Calculated properties

[r2SCAN+rVV10 shifted to the HSE06 gap] ScMnCsSe3 (space group Cmcm): computed absorption threshold measured from the band-gap energy = 0.18 eV, direct absorption onset at α = 10 μm⁻¹ = 2.88 eV, optical absorption coefficient for vertical transitions at a wavelength of 589 nm = 0.00 per μm, limiting efficiency of a 0.5-micrometre-thick solar cell based on the direct absorption spectrum = 8.1 %
[r2SCAN+rVV10 shifted to the HSE06 gap] Al2BiTe4 (space group P4/nnc): computed absorption threshold measured from the band-gap energy = 0.28 eV, direct absorption onset at α = 10 μm⁻¹ = 2.52 eV, optical absorption coefficient for vertical transitions at a wavelength of 589 nm = 0.00 per μm, limiting efficiency of a 0.5-micrometre-thick solar cell based on the direct absorption spectrum = 12.8 %
[r2SCAN+rVV10 shifted to the HSE06 gap] YKTe2 (space group R-3m): computed absorption threshold measured from the band-gap energy = 1.05 eV, direct absorption onset at α = 10 μm⁻¹ = 3.08 eV, optical absorption coefficient for vertical transitions at a wavelength of 589 nm = 0.00 per μm, limiting efficiency of a 0.5-micrometre-thick solar cell based on the direct absorption spectrum = 2.5 %
[r2SCAN+rVV10 shifted to the HSE06 gap] Sn2MgTl2S6 (space group C2/m): computed absorption threshold measured from the band-gap energy = 0.70 eV, direct absorption onset at α = 10 μm⁻¹ = 2.61 eV, optical absorption coefficient for vertical transitions at a wavelength of 589 nm = 0.15 per μm, limiting efficiency of a 0.5-micrometre-thick solar cell based on the direct absorption spectrum = 12.0 %